Within DFT (r2SCAN), AuPdMo₄N₂ in P3̄m1 is found to have a modulus of rigidity (G) of 75 GPa and a Young's modulus of 205 GPa.

Within r²SCAN+rVV10, AlNaSiTeSe₂S in P1 is found to have a ρ of 3.45 g/cm3 and a cohesive energy E_c of 3.82 eV per atom.